Relaxed structures from a DFT study of Sn on Zn's site at the threading mixed (a+c) dislocation in ZnO (P63mc)

They can include metastable forms and reference structures, such as a clean host or a free molecule. Learned potentials proposed many of the starting structures, and made any amorphous part.

The defect in the dipole's cell (O336SnZn335, charge +1, net moment 1 μB), relaxed in r2SCAN:
672
Lattice="19.4025 -19.5811 2.2742 19.1206 19.5811 -3.3933 0 0 10.4225" pbc="T T T"
O 21.897 9.3 -1.966
O 17.096 12.107 -2.022
O 23.55 12.128 -1.994
O 15.593 14.994 -1.968
O 20.342 12.106 -1.938
O 18.885 14.917 -1.832
O 22.126 14.929 -1.826
Zn 28.353 7.514 -1.733
Zn 13.816 10.278 -1.672
Zn 26.724 10.263 -1.605
O 17.652 17.722 -1.613
O 20.865 17.715 -1.613
Zn 15.459 13.067 -1.474
Zn 25.152 7.492 -1.416
Zn 17.02 10.208 -1.437
Zn 23.512 10.264 -1.389
Zn 25.177 13.065 -1.407
Zn 26.875 4.749 -1.346
Zn 18.693 7.416 -1.32
Zn 21.95 7.458 -1.283
Zn 20.277 10.228 -1.337
Zn 18.711 13.015 -1.31
Zn 21.956 13.042 -1.29
Zn 17.247 15.817 -1.19
Zn 20.513 4.665 -1.111
Zn 23.732 4.684 -1.143
Zn 20.511 15.823 -1.135
Zn 35.75 0.889 -0.964
Zn 32.55 1.194 -0.973
Zn 28.859 2.063 -1.045
Zn 25.734 1.913 -0.905
Zn 19.274 18.614 -0.893
Zn 30.661 -0.632 -0.785
Zn 19.354 1.902 -0.831
Zn 22.549 1.9 -0.836
Zn 24.518 -0.895 -0.52
Zn 27.686 -0.86 -0.532
O 8.449 1.94 -0.527
O 11.651 1.886 -0.545
O 32.925 4.798 -0.546
Zn 34.651 3.742 -0.4
O 7.218 4.702 -0.297
Zn 26.576 -3.687 -0.176
Zn 13.009 0.559 -0.231
O 31.694 -4.411 -0.137
O 10.552 4.621 -0.138
O 9.03 7.471 -0.094
Zn 29.86 -3.597 0.024
Zn 3.647 0.914 0.023
Zn 6.845 0.931 0.001
Zn 10.026 0.877 -0.013
O 10.697 10.31 0.047
Zn 28.377 -6.459 0.147
Zn 17.032 -3.741 0.146
O 29.927 4.753 0.083
Zn 5.587 3.729 0.238
O 12.308 7.381 0.157
O 28.293 7.515 0.233
Zn 8.834 3.71 0.296
O 13.958 4.401 0.34
O 13.869 10.302 0.323
Sn 31.553 3.541 0.353
Zn 7.365 6.535 0.427
O 26.667 10.291 0.364
Zn 31.618 -6.344 0.459
Zn 12.126 3.569 0.504
O 15.473 7.359 0.473
O 15.501 13.114 0.516
O 12.345 -4.723 0.64
O 26.861 4.712 0.623
Zn 10.597 6.462 0.593
O 25.127 7.486 0.553
O 17.054 10.232 0.551
O 20.279 10.244 0.643
O 23.483 10.285 0.584
O 25.12 13.114 0.566
Zn 15.583 -6.568 0.694
O 33.843 -1.737 0.664
Zn 29.973 6.647 0.683
O 18.72 7.405 0.666
O 21.951 7.447 0.693
O 18.716 13.057 0.673
O 21.928 13.083 0.687
O 10.742 -7.484 0.809
O 17.25 4.547 0.765
O 23.745 4.65 0.832
Zn 12.234 9.27 0.784
Zn 28.337 9.386 0.832
O 17.257 15.887 0.8
O 20.484 15.883 0.848
Zn 33.327 -3.667 0.866
O 20.534 4.623 0.874
Zn 13.827 6.32 0.925
Zn 14.014 -9.337 0.967
Zn 14.047 -3.916 1.045
O 35.734 0.995 1.024
O 28.961 1.967 0.951
Zn 13.8 12.187 0.953
O 32.505 1.377 1.064
O 22.586 1.849 1.147
O 25.787 1.863 1.081
Zn 26.778 6.61 1.107
Zn 15.4 9.259 1.061
Zn 25.12 9.358 1.136
O 19.227 18.686 1.085
O 7.587 -7.464 1.188
Zn 12.422 -6.582 1.228
O 9.292 -4.686 1.208
O 30.643 -0.701 1.185
O 16.168 1.715 1.171
O 19.379 1.83 1.155
Zn 28.453 3.835 1.219
Zn 17.076 6.469 1.244
Zn 18.654 9.296 1.241
Zn 17.065 12.1 1.197
Zn 23.56 12.134 1.245
Zn 15.56 14.946 1.238
Zn 15.581 3.621 1.345
Zn 23.578 6.545 1.327
Zn 21.905 9.328 1.27
Zn 20.331 12.104 1.293
Zn 10.817 -9.329 1.419
O 27.729 -0.92 1.447
Zn 35.507 -0.938 1.416
Zn 20.344 6.525 1.368
Zn 18.868 14.886 1.391
Zn 22.113 14.908 1.406
O 6.192 -4.634 1.464
O 11.325 -1.948 1.509
O 14.92 -1.384 1.542
O 18.126 -1.022 1.55
O 21.352 -0.96 1.489
O 24.561 -0.951 1.462
Zn 18.897 3.725 1.546
Zn 25.353 3.749 1.488
O 8.159 -1.823 1.648
Zn 32.521 -0.718 1.608
Zn 22.155 3.738 1.577
O 34.526 3.857 1.557
Zn 17.638 17.658 1.615
Zn 20.845 17.676 1.617
Zn 9.246 -6.568 1.706
O 4.955 -1.834 1.741
O 12.967 0.587 1.725
Zn 10.942 -3.836 1.761
O 23.364 -3.748 1.777
O 26.629 -3.747 1.818
Zn 27.405 0.993 1.795
Zn 30.537 1.18 1.812
O 20.144 -3.756 1.858
Zn 17.822 0.904 1.916
Zn 20.993 0.945 1.89
Zn 24.198 0.951 1.859
Zn 34.234 1.942 1.867
O 20.135 -14.892 2.047
O 23.352 -14.887 1.956
O 21.911 -6.544 2.032
O 25.152 -6.538 2.002
O 29.949 -3.692 2.031
O 3.663 0.959 2.004
O 6.871 0.983 1.98
O 10.045 0.953 1.959
O 21.901 -12.117 2.118
O 25.147 -12.102 2.078
O 23.573 -9.327 2.099
O 26.833 -9.311 2.135
O 28.42 -6.498 2.135
O 16.971 -3.88 2.107
Zn 7.816 -3.711 2.082
Zn 14.851 0.629 2.092
O 20.347 -9.34 2.218
O 18.702 -6.586 2.232
Zn 4.621 -3.721 2.222
Zn 22.966 -1.852 2.203
Zn 26.16 -1.851 2.199
Zn 29.354 -1.804 2.178
O 5.606 3.778 2.222
Zn 19.843 -18.699 2.348
O 16.988 -14.824 2.279
O 18.697 -12.091 2.311
Zn 19.769 -1.856 2.265
Zn 13.044 -1.452 2.33
Zn 9.82 -0.971 2.336
O 8.875 3.779 2.286
O 31.469 3.873 2.309
Zn 16.585 -1.97 2.365
Zn 6.58 -0.92 2.42
O 7.386 6.576 2.409
Zn 21.77 -15.883 2.549
O 17.127 -9.322 2.505
O 31.68 -6.338 2.462
Zn 21.773 -4.644 2.522
Zn 24.988 -4.634 2.491
Zn 3.358 -0.939 2.471
O 12.21 3.673 2.507
Zn 28.267 -4.585 2.615
O 10.638 6.501 2.58
O 29.872 6.561 2.638
Zn 18.598 -15.906 2.688
Zn 23.538 -13.062 2.678
O 15.498 -12.068 2.671
Zn 25.201 -10.243 2.73
Zn 23.54 -7.445 2.674
Zn 26.774 -7.422 2.711
O 15.494 -6.541 2.658
Zn 18.637 -4.686 2.707
Zn 11.728 1.74 2.674
Zn 2.069 1.849 2.735
Zn 5.276 1.88 2.697
Zn 8.487 1.873 2.704
Zn 33.161 4.757 2.672
Zn 20.332 -13.078 2.789
Zn 21.987 -10.267 2.778
Zn 28.441 -10.236 2.828
Zn 20.357 -7.467 2.799
O 12.276 9.278 2.78
O 28.263 9.331 2.798
O 13.927 -9.301 2.932
Zn 30.031 -7.371 2.909
O 13.848 -3.664 2.9
O 33.396 -3.567 2.873
Zn 7.236 4.672 2.929
O 13.882 6.32 2.929
Zn 18.792 -10.249 2.982
Zn 31.591 -4.428 3.047
O 13.855 12.189 2.954
Zn 17.167 -13.03 3.067
Zn 17.174 -7.455 3.1
Zn 10.533 4.577 3.074
O 26.711 6.522 3.074
Zn 9.006 7.465 3.126
O 15.442 9.243 3.057
O 25.083 9.315 3.105
O 12.321 -12.041 3.154
O 12.333 -6.504 3.196
Zn 15.507 -4.65 3.2
O 28.403 3.726 3.175
O 17.113 6.429 3.233
O 18.675 9.277 3.225
O 21.898 9.299 3.246
O 17.096 12.107 3.188
O 23.55 12.127 3.217
O 15.592 14.996 3.241
Zn 15.609 -10.222 3.343
O 20.346 6.478 3.349
O 23.546 6.482 3.301
Zn 10.654 10.315 3.262
O 20.342 12.106 3.274
O 10.733 -9.279 3.387
O 35.452 -0.86 3.392
O 15.648 3.543 3.351
Zn 30.065 4.756 3.352
Zn 12.243 7.368 3.365
O 18.884 14.918 3.379
O 22.126 14.929 3.385
O 18.911 3.657 3.536
O 25.31 3.658 3.462
Zn 13.842 4.398 3.521
Zn 28.358 7.509 3.473
Zn 13.816 10.278 3.539
Zn 14.009 -12.935 3.556
Zn 14.009 -7.451 3.569
O 32.423 -0.603 3.552
O 22.134 3.664 3.559
Zn 26.726 10.26 3.607
O 17.646 17.724 3.6
O 20.863 17.715 3.599
O 9.16 -6.501 3.674
O 10.802 -3.703 3.725
O 30.588 1.31 3.747
Zn 15.413 7.348 3.686
Zn 15.459 13.069 3.735
Zn 12.414 -10.188 3.799
O 24.148 0.867 3.841
O 27.367 0.911 3.781
O 34.206 2.081 3.83
Zn 25.157 7.49 3.797
Zn 17.021 10.208 3.774
Zn 23.513 10.263 3.822
Zn 25.178 13.063 3.804
Zn 12.512 -4.666 3.89
Zn 33.827 -1.874 3.896
O 17.785 0.832 3.893
O 20.954 0.867 3.87
Zn 26.892 4.75 3.875
Zn 18.694 7.416 3.891
Zn 21.952 7.457 3.928
Zn 20.277 10.228 3.874
Zn 18.71 13.015 3.901
Zn 21.956 13.041 3.921
Zn 17.212 4.601 3.975
Zn 17.245 15.819 4.021
Zn 10.839 -7.438 4.056
O 7.726 -3.633 4.054
O 14.773 0.576 4.052
Zn 20.517 4.664 4.101
Zn 23.741 4.683 4.07
Zn 20.51 15.823 4.076
O 4.565 -3.658 4.199
O 19.72 -1.931 4.244
O 22.923 -1.922 4.183
O 26.129 -1.92 4.179
O 29.307 -1.893 4.164
Zn 28.88 2.1 4.208
O 19.845 -18.641 4.33
O 16.588 -2.098 4.341
O 12.958 -1.32 4.293
O 9.728 -0.88 4.322
Zn 35.741 0.893 4.258
Zn 32.517 1.284 4.27
Zn 25.744 1.915 4.314
Zn 19.271 18.616 4.317
Zn 7.63 -7.453 4.434
O 3.301 -0.873 4.45
O 6.505 -0.846 4.4
Zn 16.151 1.851 4.381
Zn 19.356 1.902 4.38
Zn 22.554 1.901 4.376
O 21.769 -15.837 4.528
Zn 9.324 -4.713 4.456
O 21.714 -4.689 4.497
O 24.963 -4.671 4.474
Zn 30.664 -0.581 4.483
O 28.285 -4.612 4.612
O 32.925 4.781 4.62
O 18.564 -15.844 4.664
O 23.536 -13.026 4.656
O 25.204 -10.222 4.71
O 23.516 -7.454 4.65
O 26.79 -7.421 4.697
Zn 6.19 -4.654 4.704
O 18.541 -4.748 4.674
Zn 11.245 -2.07 4.75
Zn 21.328 -0.891 4.716
Zn 24.524 -0.893 4.692
Zn 27.692 -0.845 4.678
O 2.013 1.908 4.713
O 5.229 1.937 4.676
O 8.449 1.94 4.684
O 11.651 1.886 4.666
O 20.304 -13.044 4.763
O 21.958 -10.252 4.751
O 28.47 -10.216 4.816
O 20.293 -7.484 4.768
Zn 14.889 -1.302 4.773
Zn 18.108 -0.911 4.772
Zn 34.602 3.744 4.832
O 30.085 -7.365 4.909
Zn 8.122 -1.874 4.878
O 7.217 4.703 4.915
O 17.107 -13.006 5.032
O 18.732 -10.247 4.951
Zn 23.337 -3.688 5.004
Zn 26.578 -3.677 5.039
Zn 4.929 -1.87 4.972
Zn 13.009 0.56 4.98
Zn 18.277 -17.745 5.108
O 17.079 -7.492 5.067
O 31.696 -4.413 5.074
Zn 20.143 -3.675 5.091
O 10.551 4.621 5.074
O 9.03 7.472 5.117
Zn 23.394 -14.918 5.19
Zn 25.134 -6.491 5.232
O 15.347 -4.76 5.155
Zn 29.865 -3.586 5.235
Zn 3.645 0.914 5.234
Zn 6.845 0.931 5.213
Zn 10.026 0.877 5.199
Zn 20.204 -14.934 5.288
Zn 25.156 -12.104 5.309
O 15.526 -10.238 5.308
Zn 23.582 -9.301 5.333
Zn 21.917 -6.492 5.268
O 29.914 4.761 5.313
O 10.696 10.312 5.258
Zn 21.943 -12.121 5.357
Zn 26.816 -9.289 5.362
Zn 28.379 -6.453 5.36
Zn 17.033 -3.74 5.357
Zn 5.585 3.73 5.449
O 12.308 7.381 5.368
O 28.276 7.531 5.438
Zn 17.09 -14.895 5.528
O 13.932 -12.969 5.507
Zn 20.388 -9.315 5.46
O 13.899 -7.503 5.532
Zn 18.743 -6.525 5.477
Zn 8.833 3.711 5.507
O 13.868 10.301 5.535
Zn 18.777 -12.107 5.555
O 13.958 4.401 5.551
Zn 7.365 6.535 5.638
O 26.664 10.296 5.575
Zn 31.618 -6.344 5.671
Zn 12.126 3.569 5.715
Zn 31.618 3.994 5.749
O 15.473 7.358 5.684
O 15.504 13.106 5.724
O 12.323 -10.244 5.763
Zn 17.205 -9.317 5.751
O 26.865 4.71 5.841
Zn 10.596 6.462 5.804
O 25.125 7.486 5.765
O 17.055 10.228 5.762
O 23.482 10.285 5.795
O 25.118 13.116 5.777
Zn 15.631 -12.077 5.93
Zn 15.584 -6.565 5.905
O 12.346 -4.721 5.852
O 33.831 -1.736 5.89
Zn 29.951 6.648 5.867
O 18.72 7.404 5.877
O 21.951 7.446 5.905
O 20.279 10.243 5.854
O 18.717 13.055 5.884
O 21.928 13.083 5.898
O 10.742 -7.482 6.021
O 17.25 4.547 5.977
O 23.748 4.646 6.044
Zn 12.233 9.271 5.995
Zn 28.335 9.393 6.045
O 17.259 15.883 6.011
Zn 33.326 -3.664 6.08
O 20.535 4.621 6.086
Zn 13.826 6.32 6.136
O 20.485 15.883 6.06
Zn 14.016 -9.334 6.176
O 35.737 0.999 6.243
O 28.957 1.968 6.179
Zn 13.799 12.187 6.163
Zn 14.048 -3.913 6.257
O 32.54 1.364 6.25
O 25.79 1.855 6.295
Zn 26.777 6.607 6.319
Zn 15.4 9.259 6.272
Zn 25.121 9.358 6.346
O 19.229 18.686 6.296
Zn 12.434 -12.07 6.414
O 7.587 -7.466 6.399
Zn 12.422 -6.58 6.439
O 9.291 -4.686 6.419
O 30.617 -0.595 6.43
O 16.168 1.715 6.382
O 19.379 1.829 6.366
O 22.587 1.847 6.359
Zn 28.49 3.842 6.406
Zn 17.068 12.096 6.408
Zn 17.076 6.468 6.455
Zn 23.578 6.542 6.537
Zn 18.655 9.294 6.452
Zn 21.906 9.327 6.481
Zn 20.332 12.102 6.504
Zn 23.56 12.134 6.456
Zn 15.568 14.932 6.451
Zn 10.816 -9.327 6.632
Zn 35.499 -0.933 6.625
Zn 15.581 3.621 6.556
Zn 20.345 6.523 6.579
Zn 18.871 14.883 6.602
Zn 22.114 14.908 6.617
O 6.192 -4.635 6.675
O 11.324 -1.947 6.719
O 21.35 -0.961 6.7
O 24.556 -0.956 6.673
O 27.713 -0.929 6.651
Zn 25.362 3.742 6.697
O 14.919 -1.385 6.753
O 18.125 -1.023 6.761
Zn 32.504 -0.656 6.782
Zn 18.898 3.724 6.756
Zn 22.157 3.736 6.787
O 34.528 3.872 6.794
Zn 17.643 17.654 6.824
Zn 20.846 17.675 6.827
Zn 9.245 -6.567 6.917
O 8.158 -1.823 6.859
O 12.967 0.587 6.935
Zn 10.942 -3.835 6.972
O 23.362 -3.751 6.989
O 26.627 -3.75 7.03
O 4.954 -1.834 6.953
Zn 27.428 0.988 6.997
Zn 30.663 1.436 6.998
O 18.212 -17.674 7.084
O 20.143 -3.757 7.069
Zn 17.823 0.904 7.127
Zn 20.993 0.944 7.101
Zn 24.201 0.948 7.069
Zn 34.214 1.958 7.054
O 23.349 -14.887 7.168
O 21.91 -6.546 7.243
O 25.152 -6.54 7.212
O 29.955 -3.668 7.238
O 3.663 0.958 7.215
O 6.871 0.982 7.192
O 10.045 0.953 7.171
O 20.127 -14.895 7.26
O 21.899 -12.118 7.33
O 25.146 -12.102 7.29
O 23.571 -9.328 7.31
O 26.834 -9.308 7.347
O 28.422 -6.488 7.347
O 16.972 -3.881 7.318
Zn 7.815 -3.711 7.293
Zn 14.852 0.629 7.303
O 20.345 -9.342 7.429
O 18.702 -6.587 7.443
Zn 4.621 -3.721 7.433
Zn 22.962 -1.855 7.415
Zn 26.156 -1.853 7.415
Zn 29.369 -1.76 7.368
O 5.607 3.777 7.433
O 16.966 -14.837 7.493
O 18.693 -12.095 7.521
Zn 19.767 -1.857 7.477
Zn 13.042 -1.449 7.54
Zn 9.819 -0.972 7.547
O 8.875 3.779 7.497
Zn 19.84 -18.698 7.56
Zn 16.584 -1.971 7.576
Zn 6.579 -0.921 7.631
O 31.416 3.713 7.606
O 7.385 6.576 7.621
O 17.126 -9.323 7.718
O 31.678 -6.336 7.674
Zn 21.772 -4.646 7.734
Zn 24.988 -4.636 7.702
Zn 3.357 -0.939 7.681
O 12.209 3.673 7.718
Zn 21.765 -15.883 7.76
Zn 28.276 -4.568 7.823
O 10.638 6.501 7.791
O 29.86 6.572 7.838
Zn 18.583 -15.908 7.898
Zn 23.537 -13.062 7.889
O 15.503 -12.066 7.892
Zn 25.202 -10.241 7.941
Zn 23.54 -7.446 7.885
Zn 26.777 -7.417 7.92
O 15.496 -6.542 7.87
Zn 18.637 -4.687 7.919
Zn 11.728 1.74 7.885
Zn 2.069 1.849 7.946
Zn 5.276 1.88 7.908
Zn 8.487 1.873 7.916
Zn 33.096 4.683 7.882
Zn 20.329 -13.08 8.001
Zn 21.986 -10.268 7.989
Zn 28.44 -10.236 8.039
Zn 20.357 -7.469 8.01
O 12.276 9.278 7.991
O 28.261 9.333 8.012
O 13.928 -9.3 8.142
Zn 30.03 -7.369 8.12
O 13.85 -3.665 8.113
O 33.403 -3.588 8.086
Zn 7.236 4.672 8.14
O 13.882 6.32 8.14
Zn 18.79 -10.254 8.193
O 13.855 12.189 8.164
Zn 17.166 -13.043 8.277
Zn 17.174 -7.456 8.313
Zn 31.588 -4.423 8.254
Zn 10.533 4.577 8.285
O 26.708 6.525 8.289
Zn 9.006 7.464 8.337
O 15.442 9.243 8.268
O 25.081 9.317 8.316
O 12.33 -12.042 8.376
O 12.333 -6.503 8.408
Zn 15.508 -4.651 8.411
O 28.375 3.71 8.388
O 17.113 6.429 8.444
O 18.674 9.277 8.437
Zn 30.017 4.762 8.481
O 23.543 6.483 8.512
Zn 10.654 10.314 8.473
Zn 15.608 -10.223 8.56
O 10.735 -9.278 8.599
O 35.458 -0.863 8.602
O 15.647 3.543 8.563
O 20.344 6.478 8.56
Zn 12.243 7.368 8.577
Zn 14.014 -12.969 8.749
O 18.909 3.657 8.746
O 25.296 3.655 8.673
Zn 13.842 4.398 8.732
Zn 14.01 -7.451 8.779
O 32.436 -0.638 8.753
O 22.127 3.663 8.769
O 9.161 -6.5 8.885
O 10.802 -3.703 8.936
Zn 15.412 7.349 8.897
Zn 12.417 -10.19 9.012
O 27.344 0.89 8.992
O 30.576 1.258 8.966
O 34.207 2.079 9.043
Zn 12.512 -4.666 9.101
Zn 33.844 -1.901 9.086
O 17.783 0.831 9.104
O 20.95 0.866 9.081
O 24.139 0.863 9.052
Zn 17.21 4.6 9.186
Zn 10.839 -7.437 9.267
O 7.727 -3.632 9.266
O 14.772 0.575 9.263
O 4.565 -3.657 9.41
O 22.918 -1.925 9.395
O 26.12 -1.929 9.396
O 29.283 -1.916 9.366
O 19.845 -18.64 9.542
O 19.718 -1.933 9.456
O 12.958 -1.32 9.503
O 9.729 -0.88 9.533
Zn 7.629 -7.449 9.645
O 16.587 -2.099 9.553
O 6.506 -0.846 9.611
Zn 16.15 1.851 9.592
O 21.77 -15.837 9.739
Zn 9.325 -4.712 9.667
O 21.712 -4.692 9.709
O 24.959 -4.677 9.686
O 3.301 -0.873 9.661
O 28.282 -4.62 9.822
O 18.567 -15.842 9.873
O 23.535 -13.026 9.867
O 25.203 -10.224 9.921
O 23.514 -7.456 9.862
O 26.788 -7.425 9.907
O 18.539 -4.751 9.886
Zn 6.189 -4.653 9.916
Zn 21.325 -0.892 9.927
O 2.015 1.908 9.924
O 5.23 1.937 9.887
O 20.302 -13.042 9.975
O 21.956 -10.252 9.962
O 28.471 -10.217 10.028
O 20.292 -7.485 9.979
Zn 11.245 -2.071 9.961
Zn 14.888 -1.303 9.985
Zn 18.107 -0.912 9.984
O 30.086 -7.367 10.12
Zn 8.123 -1.874 10.09
O 17.104 -13.002 10.242
O 18.73 -10.247 10.162
Zn 23.335 -3.691 10.215
Zn 4.929 -1.87 10.183
Zn 18.277 -17.742 10.319
O 17.075 -7.5 10.28
Zn 20.141 -3.678 10.302
Zn 23.395 -14.918 10.401
Zn 25.132 -6.495 10.443
O 15.348 -4.763 10.367
Zn 20.205 -14.933 10.497
Zn 25.156 -12.105 10.52
O 15.516 -10.257 10.525
Zn 23.581 -9.303 10.545
Zn 21.916 -6.494 10.479
Zn 21.941 -12.121 10.568
Zn 26.815 -9.291 10.573
Zn 17.094 -14.889 10.734
O 13.907 -13.031 10.717
Zn 20.386 -9.316 10.671
O 13.898 -7.506 10.743
Zn 18.739 -6.53 10.688
Zn 18.772 -12.106 10.766
O 12.324 -10.25 10.976
Zn 17.196 -9.329 10.961
Zn 15.601 -12.108 11.128
Zn 12.432 -12.08 11.611
O 18.216 -17.67 12.297
